gaseous GeCl4(CO) by PBE0-D3(BJ) -> Ge-Cl bond length (central atom to ligand) 2.115 angstrom, Ge-C bond length (central atom to ligand) 3.814 angstrom, intrinsic atomic orbital partial charge on the central germanium 1.03 e, central-atom Ge charge from Bader charge analysis 1.99 e
vapor-phase ligand metathesis of GeCl4 with SiH3N(CH3)2 giving GeCl3N(CH3)2 and SiH3Cl by ωB97X-D3(BJ) -> Ge–Cl bond distance (reacting bond, first reactant) 2.11 angstrom, Ge-Cl Mayer BO (reacting bond, reactant 1) 1.12, Ge partial charge in the first reactant (Hirshfeld scheme) 0.42 e, bond distance d(Si–N) (reactant 2, reacting bond) 1.72 angstrom, MBO of the reacting Si–N bond in reactant 2 1.11, Hirshfeld partial charge on the Si atom of the second reactant 0.34 e
vapor-phase ligand metathesis of GeCl4 with Al(CH3)3 giving GeCl3CH3 and Al(CH3)2Cl by ωB97X-D3(BJ) -> Ge–Cl bond distance (reacting bond, first reactant) 2.11 angstrom, Ge-Cl Mayer BO (reacting bond, reactant 1) 1.12, Ge partial charge in the first reactant (Hirshfeld scheme) 0.42 e, bond distance d(Al–C) (reactant 2, reacting bond) 1.96 angstrom, MBO of the reacting Al–C bond in reactant 2 1.05, Hirshfeld partial charge on the Al atom of the second reactant 0.59 e
gaseous GeCl2(NH3) by PBE0-D3(BJ) -> Ge-Cl bond length (central atom to ligand) 2.247 angstrom, Ge-N bond length (central atom to ligand) 2.181 angstrom, intrinsic atomic orbital partial charge on the central germanium 0.54 e, central-atom Ge charge from Bader charge analysis 1.13 e